RhPtAg (space group No. 10), m/n superlattice, m = 1, n = 1
functional: r2SCAN
mean nearest-neighbour (NN) distance of platinum for a coordination number of 12: 2.773 Å
mean nearest-neighbour (NN) distance of rhodium for a coordination number of 12: 2.779 Å

Mo₂NiPt (space group No. 10), m/n superlattice, m = 2, n = 2
functional: r2SCAN
mean nearest-neighbour (NN) distance of platinum for a coordination number of 12: 2.734 Å
mean nearest-neighbour (NN) distance of nickel for a coordination number of 12: 2.686 Å